First-principles data

Compound & Symmetry & System & Method & Result \\
\hline
(10-11)-oriented Zr2Y3Sb3 surface & P63/mcm & - & r²SCAN+rVV10 & workfunction 3.3 eV \\
WRbOBr4 & C2/m & - & r2SCAN & calculated energy band gap 0.5 eV \\
Pt2Ba3Sb3 & Cmcm & - & r2SCAN & net magnetic moment μ 0.0 μ_B/atom \\
(311)-oriented AlTiAu2 surface & Fm-3m & - & PBEsol & surface energy γ 1.5 J/m^2 \\
(011)-oriented GeW2O8 surface & P2/c & - & r2SCAN & surface energy γ 0.3 J/m^2 \\
ordered LaSe1.75S0.25 & P1 & - & optB88-vdW & theoretical density 6.11 g/cm^3; energy relative to the most stable decomposition products 4 meV per atom \\
ordered InAs0.5P0.5 & I-42d & - & HSE06+D3 & net magnetic moment μ 0.0 μ_B/atom \\
Ta2Ca4O9 & P-3c1 & - & G0W0 from r²SCAN & calculated G₀W₀ gap 7.04 eV \\
Zr2TaB6 & P6/mmm & (10-10) surface & r2SCAN & surface energy γ 2.7 J/m^2 \\
HfPbS3 & Pnma & - & the study of doping limits (r²SCAN, against HSE06's band edges) & n-type Fermi-level limit below EC 0.04 eV \\
(110)-oriented half-Heusler CoNbSb surface & - & - & r2SCAN & surface energy γ 1.1 J/m^2 \\
Al2SrSiO3N2 & P212121 & - & r²SCAN, of the electrons alone, at long wavelengths & refr. index 1.811; double refraction 0.029 \\
Sb2Se2S & R-3m & (0001) surface & the study of adsorption in HSE06 (starting from r²SCAN+rVV10's structures) & E_ads of CO (HSE06) 0.01 eV \\
half-Heusler PdScSb & - & - & r2SCAN & G 51 GPa; Young modulus 131 GPa \\
(11-2)-oriented SnTi5Mg4O16 surface & Cm & - & r2SCAN & surface energy γ 1.2 J/m^2 \\
Bi3Sc10Te3 & P-62m & - & r²SCAN+rVV10 & K0 75 GPa \\